First-principles data

Q: What does PBE give for WMoB4 (P-3m1) (P-3m1 order with 14% unlike pairs)?
A: The density of states N(E) averaged over approximately EF ± 0.4 eV is 0.287 states/eV per atom.

Task: estimate the PBE+D3 result for β-Sn3N4 (remark: doubtful).
Answer: GH 35.55 GPa, polycrystalline Young's modulus (Hill) 95.66 GPa, elastic stiffness constant C11 140.5 GPa, elastic stiffness constant C12 96.73 GPa, elastic stiffness constant C13 54.79 GPa and elastic stiffness constant C33 239.7 GPa
Measurements on Sn3N4 (γ, spinel, Fd-3m) find a shear modulus of 64 GPa (nanoindentation).